Calculated properties

Task: estimate the r²SCAN result for the H interstitial at the a-SiO₂/a-InGaZnO₄ interface, structural model 2 (depth of 5.0 Å in amorphous SiO₂ from interface 2, 1 O neighbor(s) in charge state +1, 1 Si neighbor(s) in charge state -1) (remark: one site in one model; a metastable level in HSE06; the same calculation in HSE06 missed its lab check).
Answer: trap energy ET − EV for the 0/-1 transition, with respect to the a-InGaZnO₄ valence band 1.06 eV